Calculated properties

Compound	Space group	System	experiment	Theory	Result
TiNi6Pt4ZnAl8	I-4	-	-	DFT (r2SCAN)	net magnetic moment 0.00 μB/atom
Cs18O17Ti4	#2	-	-	DFT (r2SCAN)	density 4.69 g/cm³; energy above competing phases 12 meV/atom; cohesive energy 4.15 eV/atom
NaSe2Ta	#160	-	-	r2SCAN+rVV10	calculated least direct gap 1.47 eV
alpha-scandium oxyhydroxide	#62	-	ScO(OH) (orthorhombic): formation enthalpy -1093.3 kJ/mol (298 K)	r2SCAN+rVV10	formation energy -2.86 eV/atom
CuGeHfSSi2Ta	#129	-	-	DFT (r2SCAN)	mean surface energy of the equilibrium shape 0.92 J/m²; share of the equilibrium shape on its main form of face 60 %; flatness of the equilibrium shape 3.4; elongation of the equilibrium shape 1; sphericity of the equilibrium shape 0.74; formation energy of a 5 nm particle -0.538 eV per atom
O5VW	#85	(001) surface	-	r2SCAN+U+rVV10	ionization energy 7.07 eV
BaGe5Y4	#63	-	-	DFT (r2SCAN)	formation energy -0.90 eV/atom
Ge15SbTa48	#1	-	-	DFT (r2SCAN)	density 14.79 g/cm³; energy above competing phases 13 meV/atom; cohesive energy 7.22 eV/atom; states at Fermi level 0.48 per eV per atom
Pd5Hg2Ge	P4/mmm	-	-	DFT (PBEsol)	density 13.28 g/cm³; energy above competing phases 59 meV/atom; states at Fermi level 0.20 per eV per atom
CoPd2Sn3Te3	#29	-	-	DFT (r2SCAN)	calculated band gap 0.00 eV
AsCu3SSe3	#8	-	-	DFT (r2SCAN)	density 5.41 g/cm³; energy above competing phases 13 meV/atom; cohesive energy 3.35 eV/atom; states at Fermi level 0.20 per eV per atom
nickel germanide	#194	-	-	DFT (r2SCAN)	formation energy -0.24 eV/atom
AlBe2CuO4	#164	-	-	r2SCAN+U	shear modulus 114 GPa; Young's modulus 289 GPa
barium hexafluorosilicate	#166	-	-	r2SCAN+rVV10	shear modulus 31 GPa; Young's modulus 81 GPa
In3Al3SiS8	P-1	-	-	r2SCAN+rVV10	density 3.11 g/cm³; energy above competing phases 68 meV/atom; cohesive energy 4.13 eV/atom
ScNi2Si3	I4/mmm	-	-	DFT (r2SCAN)	formation energy -0.39 eV/atom
BCuPt2	#194	-	-	DFT (r2SCAN)	formation energy -0.15 eV/atom
GaIrSc	#62	(210) surface	-	DFT (r2SCAN)	adsorption energy of whole CH4 in r2SCAN -0.24 eV
Cu2MnAl Heusler alloy	Fm-3m	-	density 6.55 g/cm³ (bcc, 298 K)	DFT (PBEsol)	density 6.96 g/cm³; states at Fermi level 0.33 per eV per atom
ordered Ge0.125Si0.875	#186	start: r²SCAN	-	G0W0 from r2SCAN	least direct gap by G0W0 from r2SCAN 0.95 eV; excess of the least direct gap over the band gap by G0W0 from r2SCAN 0.00 eV
Br4CsTb	#2	-	-	r2SCAN+rVV10	mean electron effective mass 1.67 m_e
Ga2GeTe	#122	face: (0 0 1)	-	r2SCAN+rVV10	mean surface energy of the equilibrium shape 0.76 J/m²; share of the equilibrium shape on its main form of face 37 %; flatness of the equilibrium shape 1; elongation of the equilibrium shape 1.04; sphericity of the equilibrium shape 0.96; formation energy of a 5 nm particle -0.070 eV per atom
LiSn2Te3	#164	(01-13) surface	-	r2SCAN+rVV10	work function 4.64 eV
AgAsBa4Se2	#123	-	-	r2SCAN+rVV10	formation energy -1.52 eV/atom